Computed values

compound	space group	case	functional	remark	result
Ba2LaTaO6	C2/m	(11-1) surface, ending in O over LaTaO2 and, on the other side, ending in O over 2 Ba	r²SCAN	-	average surface energy of the two slab faces 0.92 J/m2; E − E_VBM of occupied surface states 0.49 eV; mean tensile surface stress averaged over in-plane directions 1.2 N/m
Cd2Zn2Te3Se	C2	(11-1) surface, ending in ZnTe over CdTe, from the bulk band edges	r²SCAN+rVV10	-	E_vac − E_CBM 4.2 eV
Sr2H3I(0001) surface	P-3m1	terminated by half a plane of I, with Sr beneath, from the bulk band edges	r²SCAN	-	E_vac − E_CBM 2.3 eV
GeSb (germanium antimonide)	P-3m1	-	r²SCAN+rVV10	-	volume per atom 28 A^3/atom
CaAl2SiO6	Cc	H interstitial defect (H_{i}), defect formation energy minimized over growth conditions	r²SCAN with HSE06 band edges	-	defect formation energy at mid-gap 1.13 eV
Ba4PtP	P2/m	-	r²SCAN+rVV10	-	exfoliation energy normalised by in-plane area 34.3 meV Å⁻²; E_exfoliation 209 meV per atom; exfoliation energy E_exf referenced to a more stable stacking sequence 34.7 meV Å⁻²; monolayer density of states at the Fermi level 0.69 per eV per atom; monolayer WF 2.75 eV
MnAl2Si(0001) surface	P63/mmc	Al-terminated, with MnSi beneath	r²SCAN	-	perpendicular relaxation of the outermost aluminum atoms away from the slab's central plane -0.10 angstrom
Si2BAs(001) surface	I-42d	terminated by half a plane of BAs, with 2 Si beneath, from the bulk band edges	HSE06	-	E_vac − E_CBM 4.6 eV
SrAu2Ga2(112) surface	P4/nmm	AuGa-terminated, with Sr2Au2Ga2 beneath	r²SCAN	-	electron work function 3.6 eV
AgMoO2(PO4)	P21/c	-	r²SCAN with HSE06 band edges	-	n-type Fermi-level limit below the conduction band edge 0.84 eV
HfO2 (hafnium oxide)	Pca21	Al atom occupying a Hf lattice site next to a Ti atom occupying a Hf lattice site (Al_{Hf}–Ti_{Hf})	HSE06	Al_Hf–Ti_Hf(-8) may not be converged; some electrons of Al_Hf–Ti_Hf(-8) may be the host's own	metastable E(−7/−8) - E_VBM 5.51 eV; metastable E_CBM - E(−7/−8) 0.58 eV
alpha-quartz silica	-	C atom occupying an O lattice site next to a Hf atom occupying a Si lattice site (C_{O}–Hf_{Si})	HSE06	C_O–Hf_Si(+2) may not be converged; the host may rearrange around C_O–Hf_Si(+2)	net spin moment at charge +2 0 μ_B